{"compound": "In2MoO10Te2", "space_group": "P2_1/c, No. 14", "system": "oxygen interstitial (O_i)", "method": "HSE06 hybrid DFT", "E(2+/0) - E_VBM [eV]": 1.21, "E_CBM - E(2+/0) [eV]": 2.71, "E(0/2-) - E_VBM [eV]": 2.35, "E_CBM - E(0/2-) [eV]": 1.57}